First-principles data

PBE run on YCoGa5 (P4/mmm) finished: density of states within about 0.4 eV of the Fermi energy = 0.345 states/eV per atom
r2SCAN+D3(BJ) run on β-antimony telluride, cadmium at the antimony position (site 2 of 2), sublattice concentration 1/12 finished: density of states within about 0.4 eV of the Fermi energy = 0.516 states/eV per atom
r²SCAN run on tetragonal Cd₂S₂SeZn (100) (No. 119), thickness t = 4.1 Å finished: electron affinity = 3.53 eV
MACE-MPA-0 (machine-learned potential) run on tetragonal O₆PbSi₂Sr (No. 123) finished: G_H = 111.5 GPa, isotropic Young's modulus in the Voigt–Reuss–Hill (VRH) scheme = 276.6 GPa, elastic stiffness c11 = 393.5 GPa, elastic stiffness c12 = -7.69 GPa, elastic stiffness c13 = 147.8 GPa, elastic stiffness c33 = 235.7 GPa
r²SCAN run on β-W-type InNb₃ finished: density of states within about 0.4 eV of the Fermi energy = 1.265 states/eV per atom, maximum phonon frequency at Γ (simulation cell) = 199.8 cm⁻¹
vdW-DF-cx run on hexagonal titanium carbide (101̄0) (No. 194), thickness t = 9.3 Å finished: density of states within about 0.2 eV of the Fermi energy = 0.147 states/eV per atom
r2SCAN+rVV10 run on β-NaFeO2-type lithium indium diselenide (010), thickness t = 17.1 Å finished: electron affinity = 4.06 eV
revTPSS run on orthorhombic IrO₄Ti (No. 65) (remark: doubtful: it includes the strain energy of another functional's geometry) finished: formation enthalpy = -1.79 eV/atom